First-principles data

formula	case	method	remark	atoms-in-molecules (AIM) charge on the P undergoing attack [e]	atoms-in-molecules (AIM) net charge of the leaving oxygen [e]	AIM charge on the fluorine atom from the reactant molecule [e]	Bader charge q(H) of the transferred atom [e]
amorphous phosphosilicate with a 1:8 phosphorus-to-silicon atom ratio (represented by Si<sub>32</sub>P<sub>4</sub>O<sub>74</sub>)	reaction P-O + HF → P-F + H-O of one molecule with one P-O bond, at one 1.56 Å bond picked as typical, with the attacked P bonded to 4 O, and the leaving O to 1 P and 1 Si at an angle of 143° to the bond, with the molecule beside it, before it reacts	r2SCAN+rVV10	the glass is a bond-switching model	3.79	-1.60	-0.81	0.76
BPSG with an atomic ratio B:P:Si = 3:2:14 (modeled as Si<sub>28</sub>B<sub>6</sub>P<sub>4</sub>O<sub>75</sub>)	reaction P-O + HF → P-F + H-O of one molecule with one P-O bond, at one 1.56 Å bond picked as typical, with the attacked P bonded to 4 O, and the leaving O to 1 P and 1 Si at an angle of 151° to the bond, in the product	r2SCAN+rVV10	the glass is a bond-switching model	3.79	-1.51	-0.81	0.70